Simulation summary

1. bilayer of WSiGeN4 (N-Si-N-W-N-Ge-N from the bottom) on MoSi2N4 with its upper layer shifted 1/6 of the cell's long diagonal from AbBcBbA AcCbCcA stacking, sites lettered from the bottom, anions in capitals, strained to a common lattice, AbBcBbA BaAcAaB is at 1/3: r2SCAN+rVV10 (remark: not checked against measurements) total energy minus that of the AbBcBbA BaAcAaB stacking 56.54 meV per unit cell, interlayer gap Δz between the interfacial atomic planes 3.225 Å, potential step (top vacuum minus bottom vacuum) -555.7 mV
2. bilayer of MoSiGeN4 (N-Ge-N-Mo-N-Si-N from the bottom) on MoSiGeN4 (N-Si-N-Mo-N-Ge-N from the bottom) with its upper layer shifted 5/6 of the cell's long diagonal from AbBcBbA AcCbCcA stacking, sites lettered from the bottom, anions in capitals, AbBcBbA BaAcAaB is at 1/3: r2SCAN+rVV10 (remark: not checked against measurements) total energy minus that of the AbBcBbA BaAcAaB stacking 65.41 meV per unit cell, interlayer gap Δz between the interfacial atomic planes 3.146 Å
3. bilayer of MoSiGeN4 (N-Si-N-Mo-N-Ge-N from the bottom) on MoSi2N4 with its upper layer shifted 5/6 of the cell's long diagonal from AbBcBbA AcCbCcA stacking, sites lettered from the bottom, anions in capitals, strained to a common lattice, AbBcBbA BaAcAaB is at 1/3: r2SCAN+rVV10 (remark: not checked against measurements) total energy minus that of the AbBcBbA BaAcAaB stacking 64.63 meV per unit cell, interlayer gap Δz between the interfacial atomic planes 3.291 Å, potential step (top vacuum minus bottom vacuum) -581.0 mV